formula; symmetry; system; functional; vacuum work function [eV]
WC-type molybdenum phosphide(11-20) surface; -; t_film = 9.7 Å; DFT (r2SCAN); 4.6
MoSeTe; P2_1/m; atomically thin sheet, 2 layers thick; DFT (LDA); 4.8